{"formula": "PtTe", "sg": "#166", "xc": "r²SCAN+rVV10", "electrons per atom (filled shells, Pt 5d)": 8.9, "band centre from the Fermi level (filled shells, Pt 5d) [eV]": -3.49, "electrons per atom (filled shells, Te 5s)": 1.9, "band centre from the Fermi level (filled shells, Te 5s) [eV]": -11.80, "electrons per atom (filled shells, Te 5p)": 4.0, "band centre from the Fermi level (filled shells, Te 5p) [eV]": -3.74}
{"formula": "SrBaPH", "sg": "#38", "xc": "r²SCAN with spin–orbit coupling", "r2SCAN gap with the coupling [eV]": 1.47}
{"formula": "UNI", "sg": "#129", "xc": "r²SCAN+rVV10", "absorption of a small sphere in water (400 to 700 nm) [μm²/μm³]": 5.1, "absorption of a small sphere in water (700 to 1350 nm) [μm²/μm³]": 6.0}
{"formula": "ZnAgSr4", "sg": "#123", "xc": "r2SCAN meta-GGA", "remark": "metallic, and in good metals electrons carry most of the heat", "bulk over shear modulus": 1.72, "longitudinal sound speed [km/s]": 2.90, "transverse sound speed [km/s]": 1.66, "mean sound speed [km/s]": 1.84, "Debye temperature [K]": 164, "minimum lattice thermal conductivity [W/(m K)]": 0.31}
{"formula": "In3OCl7", "sg": "#156", "xc": "r²SCAN+rVV10", "electron effective mass [electron masses]": 0.40}
{"formula": "AuSn2Bi", "sg": "R3m", "xc": "HSE06 hybrid DFT", "calculated band gap [eV]": 0.00}
{"formula": "Bi4Mg2Sr3", "sg": "#12", "xc": "r²SCAN+rVV10", "absorption of a small sphere in water (400 to 700 nm) [μm²/μm³]": 12, "absorption of a small sphere in water (700 to 1350 nm) [μm²/μm³]": 6.5}
{"formula": "YRbSi2O6", "sg": "#15", "xc": "r2SCAN meta-GGA", "electrons per atom (filled shells, O 2p)": 5.1, "band centre from the valence band top (filled shells, O 2p) [eV]": -2.20}
{"formula": "SnPtTe4", "sg": "#10", "xc": "r²SCAN+rVV10", "reflectance (450 nm) [%]": 55, "reflectance (550 nm) [%]": 61, "reflectance (633 nm) [%]": 60, "reflectance (650 nm) [%]": 60}
{"formula": "Zr2BN", "sg": "#63", "xc": "r2SCAN meta-GGA", "elastic constant (C44) [GPa]": 133, "elastic constant (C55) [GPa]": 188, "elastic constant (C66) [GPa]": 121}
{"formula": "NpSrTl2S4", "sg": "#10", "xc": "r²SCAN+rVV10", "mean Bader charge (Tl) [e]": 0.60, "mean Bader charge (Sr) [e]": 1.51, "mean Bader charge (Np) [e]": 2.02, "mean Bader charge (S) [e]": -1.18}
{"formula": "Mg5VCl12", "sg": "C2/m", "xc": "r²SCAN+U+rVV10", "mean spins with what they induce (V) [μB]": 3}